Calculated properties

1. tetragonal ordered CaZn0.5Cd0.5O2 [P-42m, #111]: vdW-DF2 electron band mass 0.30 m_e